| crystal | symmetry | lab value | theory | remark | net magnetic moment [μB/atom] |
|---|---|---|---|---|---|
| scandium orthoarsenate (ScAsO<sub>4</sub>) | P2/c | - | HSE | - | 0.00 |
| MnGe2Te4 | R-3m | - | r2SCAN+U+rVV10 | - | 0.00 |
| Dy<sub>3</sub>Ag<sub>3</sub>Bi<sub>4</sub> | I-43d | - | r²SCAN | 4f moments left out | 0.00 |
| NiZn<sub>15</sub>Sn<sub>16</sub>Sb<sub>16</sub>As<sub>16</sub> | P1 | - | r2SCAN+rVV10 | - | 0.00 |
| ScCoB<sub>2</sub> | Pnma | - | r²SCAN | - | 0.00 |
| Y<sub>7</sub>InCr<sub>8</sub>Te<sub>8</sub>O<sub>48</sub> | P-1 | - | r2SCAN+U | - | 0.00 |
| Sc7TaB16 | P6/mmm | - | r²SCAN | - | 0.00 |
| BaSn<sub>3</sub>O<sub>4</sub> | P-3 | - | r²SCAN | - | 0.00 |
| CaRh2Sn | Fm-3m | - | r²SCAN | - | 0.00 |
| Ba<sub>4</sub>HgSn<sub>11</sub>O<sub>16</sub> | Pm | - | r2SCANh | - | 0.00 |
| Co3GeSi2 | P6/mmm | - | r²SCAN | - | 0.00 |
| In<sub>4</sub>Sn<sub>3</sub>O<sub>12</sub> | P-1 | - | r²SCAN | - | 0.00 |
| Zn2SiO5 | Imm2 | - | r²SCAN | - | 0.00 |
| Mg<sub>4</sub>Al | C2/m | - | r2SCAN+rVV10 | - | 0.00 |
| Ti<sub>3</sub>GeC<sub>2</sub> | P6<sub>3</sub>/mmc | - | r2SCAN+rVV10 | - | 0.00 |
| Pd15TcSe32 | P-1 | - | r²SCAN | the magnetic order is undecided | 0.03 |
| La<sub>3</sub>AlSe<sub>6</sub> | Cmc2<sub>1</sub> | - | r²SCAN | - | 0.00 |
| Ti<sub>8</sub>FeCu<sub>3</sub> | P4/mmm | - | r²SCAN | - | 0.00 |
| AgBe7Sn8As16 | I-4 | - | r2SCANh | - | 0.00 |
| Ca2W3O8 | Cm | - | r2SCAN+U | - | 0.00 |
| CaGa | R-3m | - | r²SCAN | the magnetic order is undecided | 0.04 |
| Sc<sub>5</sub>Se<sub>8</sub> | C2/m | - | GGA-PBEsol | - | 0.00 |
| ZrNbTc<sub>2</sub> | Fm-3m | - | r²SCAN | - | 0.00 |
| ordered CaHf<sub>0.125</sub>Ti<sub>0.875</sub>TeO<sub>6</sub> | P312 | - | HSEsol | - | 0.00 |
| AlSi31O64 | C2 | - | r²SCAN | the magnetic order is undecided | 0.01 |
| ZrNbCo<sub>4</sub> | F-43m | - | r²SCAN | - | 0.89 |
| MgTi2Al3 | Cmmm | - | r²SCAN | - | 0.00 |
| L12-ordered Fe<sub>3</sub>Pt | - | saturation moment per atom 2.2 μB (Cu3Au (L1_2) type, ordered, extrapolated to 0 K, magnetization) | r²SCAN | - | 2.34 |
| Ag<sub>7</sub>Cd<sub>4</sub>SnGe<sub>4</sub>S<sub>16</sub> | P1 | - | r2SCANh | - | 0.00 |
| LiNiNbO<sub>4</sub> | P4<sub>3</sub>22 | - | r2SCAN+U | the magnetic order is undecided | 0.29 |
| PmCd2Sn | P4/mmm | - | r2SCAN+rVV10 | 4f moments left out | 0.00 |
| Pd<sub>4</sub>CuGa | C2/m | - | r²SCAN | - | 0.00 |